When zinc substituting for silicon near the interface of amorphous SiO2 on amorphous InGaZnO4 (d = 1.0 Å from interface 1 into a-SiO2, local coordination 4 × O) is calculated with TASK (remark: one site in one model; not converged with the cell's size; the same calculation in HSE06 missed its lab check), the effective correlation energy U (charge -1) is 0.53 eV.